With r2SCAN+rVV10, we obtain for the reaction MoOF4 → MoOF3* + F* on Pt (111), bare (1.07 nm² surface unit cell) (remark: this method missed its lab check on barriers; its electronic state is in doubt) a ΔE‡ (from the adsorbed state) of 0.74 eV and a ΔE‡ relative to the separated reactants of 0.08 eV.
With ωB97M-V//r2SCAN+rVV10, we obtain for the reaction C4H10O3P* + H* → C4H10 + HO3P* at a full inhibitor layer of butylphosphonic acid (bound by BuPO3H2 + OH* → PC4H10O3* + H2O; 5.4 per nm²) on a-Al2O3 (7.2 OH/nm²) (1.11 nm² surface unit cell) (remark: r2SCAN+rVV10 missed its lab check on layers' densities and losses; a higher saddle may lie on the way; one patch of a glass that a learned potential made; other bonds change too; the slab has a lower form) an energy barrier of 3.27 eV.
Calculations on the etch step (*O)Si(OH)3 + H2O(g) → *OH + Si(OH)4(g) (H2O breaking the last Si-O back bond; once the site has reacted with 2 H2O) on a-SiO2 (4.1 OH/nm²) (Si center with Si-O distances of 1.62, 1.63, 1.63 and 1.63 Å before reaction, 1.63 Å bond cleaved, 1.45 nm² simulation cell) with r2SCAN+rVV10 (remark: this method missed its lab check on barriers; a higher saddle may lie on the way; one patch of a glass that a learned potential made; one site of one small amorphous model; the surface is metastable, as it has a lower form) yield an intrinsic activation barrier (referenced to the adsorbed reactants) of 1.61 eV, a saddle-point energy relative to the separated-reactant asymptote of 0.90 eV and a backward activation energy E_a,b (adsorbed products as reference) of 1.03 eV.
With HSE06-D3(BJ)//r2SCAN+rVV10 with a CCSD(T) cluster correction, we obtain for the etch step (*N)2(*NH)SiF + H2O(g) → (*N)(*NH)SiF(OH) + *NH (H2O breaking the Si-N back bond (to *N)) on β-Si3N4(0001) with surface group densities of 6.0 nm⁻² for OH and 6.0 nm⁻² for NH (1.50 nm² supercell) (remark: r2SCAN+rVV10 missed its lab check on barriers; a higher saddle may lie on the way; the saddle covers only a later part of the step; the saddle may be that of another motion; the surface is metastable, as it has a lower form) an intrinsic activation barrier (referenced to the adsorbed reactants) of 1.93 eV and a saddle-point energy relative to the separated-reactant asymptote of 1.42 eV.
With rev-vdW-DF2//r2SCAN+rVV10, we obtain for the etch step (*Ge)GeF3 + HF(g) + H2O(g) → *GeH + GeF4(g) + H2O(g) (HF breaking the last Ge-Ge back bond, with H2O as the proton's relay; once the site has reacted with 2 HF) on hydrogen-passivated Ge(100)-2×1 surface with one hydrogen atom on each dimer atom (1.28 nm² supercell) (remark: r2SCAN+rVV10 missed its lab check on barriers) an intrinsic activation barrier (referenced to the adsorbed reactants) of 2.14 eV and a saddle-point energy relative to the separated-reactant asymptote of 1.15 eV.
Calculations on the reaction Cl* + H* → HCl(g) (recombinative desorption) at neighbouring atoms of two dimers in one row (Si-Cl and Sn-H) on (001)-(2×1) surface of Si, clean away from the reaction site (surface cell area 2.36 nm²) with RPBE//r2SCAN+rVV10 (remark: r2SCAN+rVV10 missed its lab check on barriers; a state with two lone dangling bonds may have a lower, spin-polarized form; the saddle may be that of another motion) yield an energy barrier of 1.42 eV, an energy barrier of the reverse surface reaction, from adsorbed products of -0.03 eV and an effective energy barrier including the desorption step (largest climb from any state to any later state) of 1.44 eV.
With RPBE//r2SCAN+rVV10, we obtain for the reaction O-W(NtBu)2(NMe2)* + H2O → O-W(NtBu)2(OH)* + HNMe2 (co-reactant's ligand exchange; following O-H* + W(NtBu)2(NMe2)2 → O-W(NtBu)2(NMe2)* + HNMe2; the grafted W is bonded to one O and one OH of the surface) on a-InGaZnO4 with 6.9 OH/nm² (surface cell area 1.16 nm²) (remark: r2SCAN+rVV10 missed its lab check on barriers; a higher saddle may lie on the way; one patch of a glass that a learned potential made) a transition-state energy relative to the adsorbed state of 1.36 eV, a ΔE_TS with reactants at infinite separation as reference of 1.06 eV and an energy barrier of the reverse surface reaction, from adsorbed products of 0.91 eV.
With rev-vdW-DF2//r2SCAN+rVV10, we obtain for the reaction SiMe3(NMe2) → SiMe3* + NMe2* (dissociative adsorption) on m-ZrO2(-111) (clean) (surface cell area 1.33 nm²) (remark: r2SCAN+rVV10 missed its lab check on barriers; a lower path may exist) a transition-state energy relative to the adsorbed state of 1.03 eV, a ΔE_TS with reactants at infinite separation as reference of -0.09 eV, a reverse barrier of 0.62 eV and a maximum uphill energy along the reaction pathway, from any state to any later one of 1.03 eV.
With r2SCAN+rVV10, we obtain for the reaction Ge (second layer) + Si (top layer) → Ge (top layer) + Si (second layer) (direct exchange between the top two layers; the two bonded atoms swap places directly, with no adatom or vacancy to help) on hydrogen-terminated Si(001)-2×1 surface (surface cell area 2.36 nm²) (remark: not checked against measurements; a bare dimer is flat rather than buckled in some state; a higher saddle may lie on the way) an energy barrier of 3.59 eV and a reverse barrier of 3.49 eV.
Calculations on the etch step XeF2(g) → F (on 3 Rh) + XeF (on 1 Rh) (XeF2 breaking its Xe-F bond) on bare Rh(111) (0.99 nm² cell) with r2SCAN+rVV10 (remark: not checked against measurements; no saddle was found; r2SCAN+rVV10's magnetism here may be an artefact) yield a reaction barrier with respect to the path's starting point of 0.00 eV.
With r2SCAN+rVV10, we obtain for the reaction CoCp2 → C10H9Co* + H* (by C-H scission; CoCp2 = bis(cyclopentadienyl)cobalt) on Cu2O(100) with 5.6 bridging OH per nm² (a model of copper's native oxide) (1.43 nm² cell) (remark: this method missed its lab check on barriers; a higher saddle may lie on the way) a ΔE‡ (from the adsorbed state) of 1.31 eV and a ΔE‡ relative to the separated reactants of 0.52 eV.
Calculations on the etch step (*Ge)(*Si)(*SiH)SiH + HCl(g) → (*Ge)(*SiH)SiHCl + *SiH (HCl breaking the Si-Si back bond; Ge in place of one of the site's Si neighbours) on dimer-reconstructed Si(100)-(2×1) surface with each dimer atom capped by one H (surface unit cell of 1.18 nm²) with r2SCAN+rVV10 (remark: this method missed its lab check on barriers; a higher saddle may lie on the way; other bonds change too) yield a ΔE‡ relative to the adsorbed state of 1.50 eV, a saddle-point energy relative to the separated reactants of 1.33 eV, a reverse barrier of 1.58 eV and an effective activation energy E_a,eff (largest uphill climb from any state to a later one) of 1.50 eV.